Task: estimate the hybrid DFT (HSE06) result for an interstitial tungsten atom in monoclinic HfO2 (P2_1/c) (net spin 0 μB at charge +2 and 1 μB at charge +1) (remark: such values missed their lab check).
Answer: reorganization energy in charge state +2, from the optimized geometry of charge state +1 1.27 eV, Huang–Rhys factor in charge state +2, starting from the geometry of charge state +1 48, effective phonon energy ħΩ in charge state +2, along the +2/+1 configuration coordinate 22 meV, reorganization energy in charge state +1, from the optimized geometry of charge state +2 1.41 eV, Huang–Rhys factor in charge state +1, starting from the geometry of charge state +2 66 and effective phonon energy ħΩ in charge state +1, along the +2/+1 configuration coordinate 18 meV

Q: What does DD-r2SCAN give for aluminum replacing carbon in 4H-SiC (on the quasi-cubic site of C, net spin 1 μB at charge +4 and 2 μB at charge +3) (remark: it has rearranged away from the named sites; the spin is unsure; such values missed their lab check)?
A: The reorganization energy in charge state +4, from the optimized geometry of charge state +3 is 0.84 eV and the reorganization energy in charge state +3, from the optimized geometry of charge state +4 is 1.05 eV.

Q: What does DFT (r2SCAN) give for a calcium–vacancy defect pair (Ca_Ga–V_O) in β-Ga2O3 (C2/m) (on the Ga site with 6 O neighbours at a mean 2.00 Å and the O site with 3 Ga neighbours at a mean 1.87 Å, net spin 1 μB at charge 0 and 0 μB at charge -1, in a metastable form at charge 0) (remark: one charge is never the lowest (negative U); such values missed their lab check)?
A: The reorganization energy in charge state 0, from the optimized geometry of charge state -1 is 1.12 eV, the Huang–Rhys factor in charge state 0, starting from the geometry of charge state -1 is 40, the effective phonon energy ħΩ in charge state 0, along the 0/-1 configuration coordinate is 23 meV, the reorganization energy in charge state -1, from the optimized geometry of charge state 0 is 1.36 eV, the Huang–Rhys factor in charge state -1, starting from the geometry of charge state 0 is 39 and the effective phonon energy ħΩ in charge state -1, along the 0/-1 configuration coordinate is 30 meV.